compound	case	method	remark	Cl 2p3/2 binding energy shift relative to Cl bonded to Ge in gas-phase GeCl4 [eV]
bare Ge(100) p(2×2) surface with tilted dimers	Cl atom (bonded to Ge of the surface; one of 2 alike) of reacted GeCl4 (split into Cl2Ge (on Ge) and 2 × Cl (on Ge)), at a coverage of 0.78/nm²	HSE06 ΔSCF on r2SCAN+rVV10 geometries	not checked against measurements; other products may be lower	-3.72